Simulation summary

Pd(111) [Fm-3m] on a ScAl3(111) [Pm-3m] substrate
functional: r2SCAN+rVV10
interface separation energy: 4.45 J/m²
shortest distance across the interface: 2.32 angstrom
contact potential Vc: 0.934 eV

ZrGe2(010) [Cmcm] on a NaCl(100) [Fm-3m] substrate
functional: r2SCAN+rVV10
remark: this method failed a lab check: work of separation
interface separation energy: 0.919 J/m²

TiO2(100) [P42/mnm]/MoSe2(0001) [P63/mmc] interface, lattice match 2
functional: r2SCAN+rVV10 with HSE06 band edges
valence band discontinuity ΔEv (positive if higher in TiO2): -2.67 eV
conduction band discontinuity ΔEc (positive if higher in TiO2): -0.701 eV

Y3Co2Te2 (space group P-3m1)
functional: r2SCAN+rVV10
mean atomic volume: 24.2 Å³ per atom

Nb6AuIn (space group P4/mmm)
functional: r2SCAN meta-GGA
modulus of rigidity (G): 54 GPa
Young's modulus: 145 GPa

junction between β-(InxGa1−x)2O3 (x = 0.25) and β-AlxIn1−xGaO3 (x = 0.75), (001) orientation, at the in-plane lattice constant of β-In0.25Ga1.75O3
functional: a dielectric-dependent hybrid+SOC
remark: this method failed a lab check: barrier for holes
valence band discontinuity ΔEv (positive if higher in β-In0.5Ga1.5O3): 0.0884 eV

Au(110) [Fm-3m] on an AlN(11-20) [P63mc] substrate, lattice match 2
functional: r2SCAN+rVV10
shortest distance across the interface: 2.20 angstrom
interface dipole: 0.750 eV

ZnSiN2(010) [Pna21]/4H SiC(11-20) interface
functional: r2SCAN+rVV10 with HSE06 band edges
valence band discontinuity ΔEv (positive if higher in ZnSiN2): -1.56 eV
conduction band discontinuity ΔEc (positive if higher in ZnSiN2): 0.183 eV

ZnO(10-10) [P63mc]/BaTe(100) [Fm-3m] interface
functional: r2SCAN+rVV10 with HSE06 band edges
valence band discontinuity ΔEv (positive if higher in ZnO): -1.64 eV
conduction band discontinuity ΔEc (positive if higher in ZnO): -1.16 eV

BaF2(110) [Fm-3m]/Lu2WO6(001) [P2/c] interface
functional: r2SCAN+rVV10 with HSE06 band edges
valence band discontinuity ΔEv (positive if higher in BaF2): -2.35 eV
conduction band discontinuity ΔEc (positive if higher in BaF2): 1.74 eV

P42/mnm TiO2(100) on Fm-3m BaS(100)
functional: r2SCAN+rVV10
interface separation energy: 0.581 J/m²
shortest distance across the interface: 2.65 angstrom
interface dipole: 0.998 eV

F-43m ZnS(110) on P-43m Cu3NbSe4(110)
functional: r2SCAN+rVV10 with HSE06 band edges
valence band discontinuity ΔEv (positive if higher in ZnS): -1.19 eV
conduction band discontinuity ΔEc (positive if higher in ZnS): 0.0649 eV